| Compound | Space group | Method | Atomic volume [Å^3/atom] |
|---|---|---|---|
| Al₅GaN₄AsP | #143 | PBE+D3 | 13.9 |
| MgCuSe₂ | #31 | PET-MAD-S 1.6 (machine-learned potential) | 23.2 |